Computed values

crystal & space group & system & theory & remark & result \\
\hline
ferroelectric lithium niobate & R3c, No. 161 & Ca_Nb center & DFT-r2SCAN & this charge state isn't settled & Q_Bader(Ca), q = +3 1.62 e \\
(100)-oriented CaO with a clean surface & - & top Ca atom (originally bonded to 5 O) carrying 2 HCOO (the surface has 2 H on its O atoms), surface unit cell of 1.37 nm² & r²SCAN+rVV10 & a state may be metastable & Bader atomic charge of Ca 1.57 e; total Bader charge of the ligands -1.73 e; outward shift of the Ca atom 0.32 Å; minimum Ca-surface bond length 2.30 Å; remaining back-bond count of the Ca atom to the surface 5 \\